Calculated properties

| compound | symmetry | functional | result |
|---|---|---|---|
| lithium orthotantalate | P2/c, monoclinic | DFT-r2SCAN | formation enthalpy -2.7 eV per atom |
| VPdBe | Pnma | DFT-r2SCAN | maximum local magnetic moment 0.27 Bohr magnetons; net magnetization 0.00 T; modulus of the electron spin polarization P(E$_F$) 0.0 %; min(E$_{non}$-FM) − E$_{FM}$ -2 meV per magnetic atom |
| BaCdO$_2$ | P6$_3$/mmc, hexagonal | DFT-r2SCAN | calculated density 5.12 g/cc; E$_{hull}$ (compound itself excluded from the hull) 219 meV per atom; energy of cohesion 4.03 eV per atom |
| Li$_6$AcSb$_3$ | R-3m, rhombohedral | r2SCAN+D4 | formation enthalpy -0.9 eV per atom |
| Fe$_2$GeN$_3$ | Imm2, orthorhombic | DFT-r2SCAN | calculated density 5.58 g/cc; energy of cohesion 4.71 eV per atom; electronic DOS g(E$_F$) 0.187 per eV per atom |
| Pt2GaBr7 | C2/m | r2SCAN+rVV10 | calculated density 5.54 g/cc; E$_{hull}$ (compound itself excluded from the hull) 59 meV per atom; energy of cohesion 3.05 eV per atom |
| LiCaSi | Immm | DFT-r2SCAN | total magnetic moment per atom 0.1 μB/atom |
| fluorite-type strontium fluoride | - | the Bethe-Salpeter equation (on r2SCAN's bands) | E$_b$^BSE (lowest singlet exciton) 1.397 eV; energy of the first bright exciton relative to the lowest singlet exciton 0.000 meV; total oscillator strength of the first bright excitonic transition 9.67 per nm³; f$_{osc}$ (first bright exciton, optimal polarization) 9.7 per nm³; singlet–triplet exchange splitting of the lowest exciton 172.8 meV |
| Li$_3$Zr$_6$Cl$_{11}$ | P-3m1, trigonal | DFT-r2SCAN | shear modulus μ 30.5 GPa; Young's modulus E 75 GPa |
| MgTlBi | Pnma | DFT-HSE06 | calculated minimum direct energy gap 0.59 eV |
| CsKTe | F-43m, cubic | DFT-HSE06 | calculated minimum direct energy gap 2.92 eV |
| Na$_6$Ni$_3$Sn$_7$O$_{20}$ | P-1, triclinic | r2SCANh | total magnetic moment per atom 0.1 μB/atom |